{"compound": "Ca4N2Se", "space_group": "Cmcm, orthorhombic", "method": "PBEsol", "lowest optical phonon at the zone centre (negative if imaginary) [cm⁻¹]": 74.82}